First-principles data

DFT-PBEsol run on La-Ni-In compound La₃Ni₄In₂ in C2/m (remark: doubtful: the average over energy may be far from the value at the Fermi level itself, and can even change the other way) finished: density of states within about 0.4 eV of the Fermi level = 0.790 states/eV per atom
DFT-HSE06 run on Cu₃SbSe₄ in P-43m, neutral antimony antisite on the selenium site (SbSe), 32-atom cell finished: density of states within about 0.4 eV of the Fermi level = 0.246 states/eV per atom
DFT-HSE06 run on palladium gold tin arsenide (PdAu₄SnAs₂) in Immm finished: density of states within about 0.4 eV of the Fermi level = 0.342 states/eV per atom
DFT-PBEsol run on NiAs-type AlP in P6₃/mmc, neutral aluminum vacancy defect (VAl), 72-atom cell finished: density of states within about 0.4 eV of the Fermi level = 0.280 states/eV per atom
DFT-PBEsol run on Zr-Ag compound ZrAg₅ in P4/mmm finished: density of states within about 0.4 eV of the Fermi level = 0.476 states/eV per atom
DFT-HSE06 run on bcc V, titanium substitutional (Ti_V), 1 in 32 finished: density of states within about 0.4 eV of the Fermi level = 1.227 states/eV per atom
DFT-HSE06 run on Ta-Rh compound Ta₄Rh₃ in P6/mmm, neutral tantalum antisite on the rhodium site (TaRh), 28-atom cell finished: density of states within about 0.4 eV of the Fermi level = 0.593 states/eV per atom
vdW-DF2 run on HfZrPd2Cu2Al2 in P-4m2, neutral Hf vacancy, 32-atom cell finished: density of states within about 0.4 eV of the Fermi level = 0.506 states/eV per atom
DFT-r2SCAN run on U-Ir compound UIr₂ in Fd-3m, lanthanum-for-uranium substitution (LaU), 1 in 8 finished: density of states within about 0.4 eV of the Fermi level = 1.128 states/eV per atom, spin polarisation near the Fermi level = 32.90 %, largest spin moment on one atom = 2.127 μB
r²SCAN+SOC run on Zr₃AlC₂ MAX phase, yttrium-for-zirconium substitution (YZr) (6-fold site), 1 in 18 finished: density of states within about 0.4 eV of the Fermi level = 0.285 states/eV per atom
DFT-r2SCAN run on TiMo₂Si₂C₅ in R3m, neutral molybdenum vacancy defect (VMo) (site 2 of 2), 40-atom cell finished: density of states within about 0.4 eV of the Fermi level = 0.312 states/eV per atom
r²SCAN+SOC run on Pt-Pd-Ga compound PtPd₃Ga₄ in R3, indium-for-gallium substitution (InGa) (next to 6 Ga, 6 Pd and 1 Pt), 1 in 16 finished: density of states within about 0.4 eV of the Fermi level = 0.253 states/eV per atom
GAM run on Yb₂O₂S in P-3m1, neutral oxygen vacancy defect (VO), 30-atom cell finished: density of states within about 0.4 eV of the Fermi level = 0.149 states/eV per atom
optB88-vdW run on Ag₂SnAsSe₄ in P1, neutral arsenic vacancy defect (VAs), 32-atom cell (remark: doubtful: the cells may differ in a second way, such as a distortion that only some of them made, so their differences needn't come from the stated change) finished: density of states within about 0.4 eV of the Fermi level = 0.342 states/eV per atom
DFT-HSE06 run on Sc-Pd-Cu compound ScPd₂Cu in P4/mmm, zinc-for-copper substitution (ZnCu), 1 in 8 finished: density of states within about 0.4 eV of the Fermi level = 0.332 states/eV per atom
rMS-RPBEl run on Pt-In compound Pt₃In in C2/m finished: density of states within about 0.4 eV of the Fermi level = 0.642 states/eV per atom
SOGGA run on C54 TiSi₂, rhodium-for-titanium substitution (RhTi), 25% Rh finished: density of states within about 0.4 eV of the Fermi level = 0.393 states/eV per atom
DFT-HSE06 run on Ti-Ta-W-Mo compound TiTaWMo in F-43m, neutral molybdenum antisite on the tungsten site (MoW), 32-atom cell finished: density of states within about 0.4 eV of the Fermi level = 0.990 states/eV per atom
DFT-PBEsol run on Rh-Sn compound Rh₃Sn in I4/mmm, gallium-for-tin substitution (GaSn), 1 in 8 finished: density of states within about 0.4 eV of the Fermi level = 1.054 states/eV per atom
AM05 run on Ca-Hg compound Ca₅Hg₃ in Fmmm finished: density of states within about 0.4 eV of the Fermi level = 0.859 states/eV per atom
DFT-r2SCAN run on Pt5Ag in P4/mmm finished: density of states within about 0.4 eV of the Fermi level = 1.159 states/eV per atom
optB88-vdW run on SrRh₆GeAs₃ in P-6m2, tin-for-arsenic substitution (SnAs), 1 in 9 finished: density of states within about 0.4 eV of the Fermi level = 0.468 states/eV per atom
r²SCAN+SOC run on lanthanum ruthenium nickel silicide (La₂RuNi₃Si₄) in P-4m2, neutral silicon vacancy defect (VSi) (site 1 of 3), 30-atom cell finished: density of states within about 0.4 eV of the Fermi level = 0.510 states/eV per atom
DFT (LDA) run on Si7C3 in Cm, Al substituting for Si (site 4 of 7), 1 in 21 finished: density of states within about 0.4 eV of the Fermi level = 0.088 states/eV per atom